Computed values

We ran DFT-r2SCAN on Hf2ON2 (space group No. 1) and found that its Hf 5d electron count per atom (filled states) is 1.9, its normalized first moment of the occupied Hf 5d projected density of states about the VBM is -3.28 eV, its O 2p electron count per atom (filled states) is 5.0, its normalized first moment of the occupied O 2p projected density of states about the VBM is -4.02 eV, its N 2p electron count per atom (filled states) is 4.2 and its normalized first moment of the occupied N 2p projected density of states about the VBM is -2.13 eV.

When V4InC3 (space group P63/mmc) is calculated with DFT-r2SCAN (remark: metallic, and in good metals electrons carry most of the heat), the bulk-to-shear modulus ratio is 1.40, the speed of longitudinal sound waves is 8.01 km/s, the sound velocity v_T (shear mode) is 4.85 km/s, the average acoustic velocity is 5.36 km/s, the θ_Debye is 718 K and the theoretical minimum κ_L is 2.0 W/m-K.

We ran DFT-r2SCAN on Pt4GaSi3 (space group No. 6) and found that its average Bader volume of Pt is 19.8 Å³, its average Bader volume of Ga is 11.5 Å³ and its average Bader volume of Si is 10.4 Å³.

We ran DFT-r2SCAN on La2Rh4GeP3 (space group No. 115) and found that its ρλ along the worst axis is 49.9 ×10⁻¹⁶ Ω m² and its spin polarization of the current is 4 %.

When MgZn4(Se2O4)(Se2O5)2(SeO3)2 (space group P1) is calculated with DFT-r2SCAN, the effective mass of electrons at an angle of 19° to the normal of the (100) plane is 1.2 mₑ, the electron effective mass at 16° from [1−1−1] is 4.4 mₑ and the electron effective mass at 16° from the b axis is 23 mₑ.

We ran DFT-r2SCAN on ScMgPt2Al2 (space group No. 164) and found that its reflectance dip wavelength is 400 nm and its dip reflectance is 42 %.

We ran r²SCAN+rVV10 on Rb3PaTe4 (space group No. 65) and found that its c-axis hole mass m_h,c is 0.91 mₑ, its hole effective mass along [100] is 1.2 mₑ and its hole effective mass along b is 1.2 mₑ.

When C10H8N2O7P2Sn3 (space group No. 2) is calculated with r²SCAN+rVV10, the shear modulus μ is 11.3 GPa, the modulus of elasticity in tension is 28.0 GPa, the ν is 0.24, the mass per unit volume is 2.91 g/cm³, the incompressibility K is 13.6 GPa and the A_U is 2.4.

We ran DFT-r2SCAN on Sc2InSe (space group No. 194) and found that its NN Sc–Se separation is 2.67 Å and its NN Sc–In separation is 3.06 Å.

When La5Ge2Bi2 (space group No. 64) is calculated with r²SCAN+rVV10, the calculated energy gap is 0.00 eV.

We ran DFT-r2SCAN on Ba2V2TeO10 (space group No. 61) and found that its electron DOS effective mass is 9.9 mₑ, its 300 K effective density of conduction-band states N_C is 7.8e+20 cm^-3, its energy offset of the second conduction band from the first is 0.00 eV, its effective hole mass is 8.7 mₑ, its m*_DOS,h is 12 mₑ and its valence-band effective DOS at 300 K is 1.1e+21 cm^-3.

We ran DFT-r2SCAN on ScZrCu2Sn2 (space group P3m1) and found that its ρλ along the worst axis is 25.8 ×10⁻¹⁶ Ω m².

We ran r²SCAN+rVV10 on Tl2NpI2Br4 (space group No. 12) and found that its E(VB) − E(VB−1) in the spin channel of the valence-band maximum is 0.04 eV.

When Ba2LuRhO6 (space group No. 225) is calculated with DFT-r2SCAN, the atomic volume is 14.1 Å^3/atom.

When NaLiPaTe3 (space group No. 63) is calculated with r²SCAN+rVV10 shifted to the HSE06 gap, the calculated onset–gap separation (E_onset − E_gap) is 0.38 eV, the direct-transition absorption onset at α = 10 × 10⁴ cm⁻¹ is 3.56 eV, the absorption coefficient at 589 nm from direct transitions is 0.00 per μm and the ideal solar cell efficiency for a 0.5 μm thick absorber with direct absorption only is 8.8 %.

When La8RhGa2 (space group No. 12) is calculated with DFT-r2SCAN, the Ga 4s electron count per atom (filled states) is 1.2, the occupied Ga 4s band centre relative to E_F is -5.87 eV, the Ga 4p electron count per atom (filled states) is 2.1 and the occupied Ga 4p band centre relative to E_F is -1.37 eV.

We ran DFT-r2SCAN on Hf3FeB7 (space group No. 63) and found that its Fermi-level DOS including spin-orbit effects is 0.27 per eV per atom and its cohesive energy per atom with spin-orbit coupling (SOC) is 6.84 eV per atom.

When CsLiHgBr4 (space group No. 11) is calculated with DFT-HSE06, the calculated energy gap is 3.35 eV.

When Ta2Mn3Fe (space group P63/mmc) is calculated with DFT-r2SCAN, the Ta-projected spin moment magnitude from a calculation with spin-orbit coupling is 0.20 μB, the Mn-projected spin moment magnitude from a calculation with spin-orbit coupling is 2.24 μB and the Fe-projected spin moment magnitude from a calculation with spin-orbit coupling is 2.05 μB.

We ran DFT-r2SCAN on SrY2Ni4Ga2 (space group No. 12) and found that its Re ε_r at 633 nm wavelength is -2.4 and its Im(ε) at 633 nm is 14.

When Mg8Au (space group I4/mmm) is calculated with DFT-r2SCAN, the Au 5d electron count per atom (filled states) is 9.8 and the occupied Au 5d band centre relative to E_F is -5.07 eV.

We ran DFT-r2SCAN on the 119Sn Mössbauer spectrum of TiSn7O16 (space group Immm) and found that its site-averaged isomer shift δ_IS (CaSnO3 or SnO2 reference) is 0.04 mm/s.

We ran r²SCAN+rVV10 on C12H8Br2N2O2Ru (space group Pc) and found that its electron effective mass is 6.30 mₑ.

When TaRu2Rh (space group No. 123) is calculated with DFT-r2SCAN, the average Bader volume of Ta is 12.1 Å³, the average Bader volume of Ru is 15.2 Å³ and the average Bader volume of Rh is 15.4 Å³.